First-principles data

| formula | space group | case | theory | result | expt. |
|---|---|---|---|---|---|
| Sc2S3 | Fddd | at 0.5 gigapascals | DFT-HSE06 | calculated Eg 2.0 eV | Sc2S3 (Fddd) at ambient pressure: band gap = 2.8 eV |
| Ca2CdO3 | P-3m1 | - | DFT (LDA) | incompressibility 147 GPa | - |
| FeIr3 | Pm-3m | -1.6% uniaxial strain parallel to [001] | DFT-r2SCAN | magnetic moment per atom 0.0 μB/atom | - |
| NbW3Mo | Fmm2 | - | DFT-PBEsol | volume 16 Å^3/atom | - |
| NbRu2Zn | Fm-3m | in the unit cell of WRu2Zn | DFT-PBEsol | incompressibility 276 GPa | - |
| Ga2AlB2P5 | R3m | +2% uniaxial strain parallel to [0001] | DFT-r2SCAN | hole effective mass (harmonic mean over directions) 0.317 m_e; strain energy per atom 4.999 meV/atom; uniaxial tensile stress (negative in compression) 4.776 GPa | - |
| CoIn2 | Fddd | - | DFT-r2SCAN | DOS within ~0.4 eV of EF 0.870 states/eV per atom | - |
| LaCuSe | P4/nmm | - | DFT-r2SCAN | volume 25 Å^3/atom | - |